Calculated properties

## breaking of the Al-O bond by NH3(aq) in aluminum silicate modeled as the cluster Al(OH)2(H2O)-OSi(OH)3, plus 3 explicit H2O, etchant conc. 1 M, route beginning with attachment of the incoming group to the metal
ωB97M-V/SMD//B3LYP-D4 results
remark: this method missed its lab check; includes the metal's uptake of water; the metal may hold too few waters; forms with a further bridge, which can be much lower, were left out
electronic energy of the first intermediate relative to the separated reactants (with the bond whole and a new group other than water on the metal): -104.3 kJ/mol